Simulation summary

Calculations on the reaction Ru(CH3CH)Cp(CO)2* → RuCp(CO)2* + CH3CH* on Ru(10-11) with rev-vdW-DF2 (remark: this method missed its lab check; the barrier may be far too high, as the path may not begin at the reactant's lowest pose) yield an activation energy from the adsorbed reactant of 0.63 eV.